Compound & System & Functional & Remark & Result \\
\hline
H/Ge(001)-(2×1) & reaction GaCH3(g) + H* → GaH(CH3)* (insertion in a surface bond) at a surface Ge atom, 2.56 nm² surface cell & transition-state theory on r²SCAN+rVV10 & not checked against measurements; a lower path may exist & log10 of the rate of crossing the barrier in s⁻¹ (from the gas at 1 Torr, per free site, 300 °C) 2.3; log10 of the rate of crossing the barrier in s⁻¹ (from the gas at 1 Torr, per free site, 400 °C) 2.4; log10 of the rate of crossing the barrier in s⁻¹ (from the gas at 1 Torr, per free site, 500 °C) 2.4; log10 of the rate constant of crossing the barrier in s⁻¹ (from the adsorbed state, 300 °C) 7.4; log10 of the rate constant of crossing the barrier in s⁻¹ (from the adsorbed state, 400 °C) 8.1; log10 of the rate constant of crossing the barrier in s⁻¹ (from the adsorbed state, 500 °C) 8.6 \\
hydroxylated α-cristobalite SiO$_2$(101) with 4.9 single silanols per nm² & reaction O-Zr(NMe2)3* + NH2 → O-Zr(NMe2)2(NMeCH2)* + NH3 (hydrogen abstraction by a radical; following O-H* + Zr(NMe2)4 → O-Zr(NMe2)3* + HNMe2; the grafted Zr is bonded to one O and one OH of the surface), 1.63 nm² surface cell & transition-state theory on ωB97M-V//r²SCAN+rVV10 & not checked against measurements; a lower path may exist; depends on whether the radical takes a hydrogen bond; the starting surface has a lower form & log10 of the rate of crossing the barrier in s⁻¹ (from the gas at 1 Torr, per free site, 100 °C) 1.6; log10 of the rate of crossing the barrier in s⁻¹ (from the gas at 1 Torr, per free site, 200 °C) 2.0; log10 of the rate of crossing the barrier in s⁻¹ (from the gas at 1 Torr, per free site, 300 °C) 2.4; log10 of the rate of crossing the barrier in s⁻¹ (from the gas at 1 Torr, per free site, 400 °C) 2.6 \\
(110)-oriented silicon in which every top surface atom carries one H atom & etch step Br2(g) → Br (held as an anion, near the surface but with no covalent bond to it) + Br (on a further Si and its neighbour Si), with the surface's Si-Si parted (the first reaction of Br2 near the Si-Si chain bond of (*Si)(*SiH)2SiBr), 1.25 nm² surface cell & transition-state theory on HSE06-D3(BJ)//r²SCAN+rVV10 with a ωB97M-V cluster correction & r2SCAN+rVV10 missed its lab check on barriers; a lower path may exist; another bond may react more easily & log10 of the rate of crossing the barrier in s⁻¹ (from the gas at 1 Torr, per free site, 25 °C) -15.6; log10 of the rate of crossing the barrier in s⁻¹ (from the gas at 1 Torr, per free site, 250 °C) -8.0; log10 of the rate of crossing the barrier in s⁻¹ (from the gas at 1 Torr, per free site, 600 °C) -3.8; log10 of the rate constant of crossing the barrier in s⁻¹ (from the adsorbed state, 25 °C) -10.3; log10 of the rate constant of crossing the barrier in s⁻¹ (from the adsorbed state, 250 °C) -0.6; log10 of the rate constant of crossing the barrier in s⁻¹ (from the adsorbed state, 600 °C) 4.5 \\